Computed values

SrHfO3 (strontium hafnate) (P4/mbm, no. 127), +1.5% uniaxial strain parallel to [110]
functional: DFT-PBEsol
calculated band gap: 3.6 eV
experiment: unstrained SrHfO3 (cubic perovskite, Pm-3m): band gap = 6.1 eV

Li2SrSiO4 (lithium strontium orthosilicate) (P3121, no. 152), +3.38% shear, axes [11-20] and [1-100]
functional: HSE06@PBE
calculated band gap: 6.5 eV

Mo3VS8 (Pmm2, no. 25), +0.5% equibiaxial strain in (010)
functional: PBE+D3(BJ)
calculated band gap: 0.0 eV

KLiNb2O6 (R32)
functional: DFT-PBE
calculated band gap: 1.8 eV

cubic strontium titanate (Pm-3m, no. 221)
functional: DFT-PBE
calculated band gap: 1.8 eV
experiment: band gap = 3.2 eV (cubic perovskite)

corundum-type Mg4Ta2O9 (P-3c1), +1.2% biaxial strain in the (11-20) plane
functional: DFT-PBEsol
calculated band gap: 4.2 eV

Sc2Ge2Se2S3 (P3m1), +1% biaxial strain in the (0001) plane, other dimensions held
functional: r2SCAN+rVV10
calculated band gap: 1.0 eV

zinc-blende aluminum phosphide (F-43m, no. 216), +1.5% uniaxial strain parallel to [001]
functional: DFT (LDA)
calculated band gap: 1.4 eV
experiment: unstrained AlP (zincblende, F-43m): band gap = 2.52 eV (300 K, indirect)

Pb2ZrTiO6 (PZT 50/50) (P4mm, no. 99)
functional: LDA+U
calculated band gap: 2.3 eV

BiVS4 (P-6m2, no. 187), ↑↓↑↓ spin stacking of (0001) planes
functional: DFT-PBE
calculated band gap: 0.0 eV

PdSi (palladium monosilicide) (Pnma, no. 62), cell parameters taken from NiSi
functional: DFT-PBEsol
calculated band gap: 0.0 eV
experiment: unstrained PdSi (B31, Pnma): band gap = 0 eV (a metal, no gap)

3R-niobium disulfide (R3m, no. 160)
functional: PBE+rVV10L
calculated band gap: 0.0 eV
experiment: NbS2 (2H, P63/mmc): band gap = 0 eV (a metal, no gap)

SnTiS4 (P3m1, no. 156)
functional: hybrid DFT (HSE06)
calculated band gap: 1.2 eV

Ti3SnSe8, 2D form, biaxial in-plane strain ε = +1%
functional: HSEsol
remark: doubtful: the run may have ended in a false, metastable or unconverged electronic or spin state
calculated band gap: 0.2 eV

AlBP2 (Cm, no. 8)
functional: hybrid DFT (HSE06)
calculated band gap: 0.0 eV

MoIrO6 (P4/mmm, no. 123)
functional: rSCAN
calculated band gap: 0.0 eV

Y3Sc4AlN8 (Pm, no. 6)
functional: PBE0
calculated band gap: 2.0 eV

LiNiP2O7 (C2, no. 5), +0.8% equibiaxial strain in (100)
functional: DFT-PBEsol
calculated band gap: 0.0 eV

Cs5RbI6 (P2/m)
functional: GW (G₀W₀@PBE)
calculated band gap: 5.6 eV

Co5Ge2Si3 (P4/mmm, no. 123), under 4 GPa
functional: DFT-PBEsol
calculated band gap: 0.0 eV

SnTiI8 (P2, no. 3)
functional: DFT-PBE
calculated band gap: 0.4 eV

Cs2O6IBr (Cm, no. 8), ε_biax = -3% in the (001) plane, all other strains zero
functional: PBE0@PBE
calculated band gap: 4.9 eV

In8N7As (Fmm2)
functional: DFT-PBE
calculated band gap: 0.0 eV

B6N5As (Cm, no. 8)
functional: DFT (LDA)
calculated band gap: 0.4 eV

CsK3Cl4 (Pm-3m, no. 221), +0.8% equibiaxial strain in (001)
functional: hybrid DFT (HSE06)
calculated band gap: 5.8 eV

B2NP (P-4m2, no. 115), Pm ordering, 67% unlike pairs
functional: HSEsol
calculated band gap: 1.3 eV

Ga3AlAs4 (Amm2, no. 38), +4.5% shear, axes [100] and [010]
functional: hybrid DFT (HSE06)
calculated band gap: 1.2 eV
experiment: Ga0.75Al0.25As (alloy, F-43m): band gap = 1.81 eV (film, 300 K, direct, reflectivity)

T2-phase sodium niobate
functional: HSE06@PBE
calculated band gap: 3.5 eV
experiment: NaNbO3 (Pbcm): band gap = 3.4 eV (photoconductivity)

SiGe5N8 (Pm, no. 6), +1.5% uniaxial strain parallel to [001]
functional: DFT-PBEsol
calculated band gap: 2.4 eV

cubic aluminum nitride (F-43m, no. 216), +0.8% uniaxial strain parallel to [111]
functional: SCAN
calculated band gap: 3.9 eV
experiment: unstrained AlN (zincblende, F-43m): band gap = 5.34 eV

YScGa4N6 (Cm), +0.8% biaxial strain in the (100) plane
functional: DFT (r2SCAN)
calculated band gap: 3.0 eV

La2Ti2O7 (Cmc21), -0.5% biaxial strain in the (010) plane
functional: r2SCAN+D3(BJ)-ATM
calculated band gap: 3.2 eV
experiment: unstrained La2Ti2O7 (monoclinic perovskite, P21): band gap = 3.8 eV